When Y2ZrP3 [I4/mmm] is calculated with DFT (LDA) (remark: doubtful: the average over energy may be far from the value at the Fermi level itself, and can even change the other way), the near-Fermi-level density of states (DOS, window half-width ≈ 0.4 eV) is 0.288 states/eV per atom.
We ran DFT (LDA) on the point defect C_i× in Hf4Nb2C3N3 [P2/m] (calculated in a cell of 24 atoms) and found that its near-Fermi-level density of states (DOS, window half-width ≈ 0.4 eV) is 0.282 states/eV per atom.
When the point defect Tl_In in FePd6In [P4/mmm] (1 in every 4 substituted) is calculated with DFT-PBEsol, the near-Fermi-level density of states (DOS, window half-width ≈ 0.4 eV) is 0.795 states/eV per atom, the spin polarization near the Fermi level is -15.10 %, the net magnetic moment of the simulation cell (spin only) is 17.03 μB and the maximum local spin moment is 3.300 μB.
We ran r2SCAN+rVV10 on the point defect Ga_Si (site 1 of 2) in Ti2SiMoC4 [P3m1] (1 in every 6 substituted) and found that its near-Fermi-level density of states (DOS, window half-width ≈ 0.4 eV) is 0.368 states/eV per atom.